We ran rev-vdW-DF2 on Sc2Ge2Te5 (P-3m1) (+2% biaxial strain in the (0001) plane, other dimensions held) and found that its mean distance to the nearest neighbour is 2.941 Å, its shortest distance from Ge to its first shell of neighbours is 2.992 Å and its longest distance from Ge to its first shell of neighbours is 3.024 Å.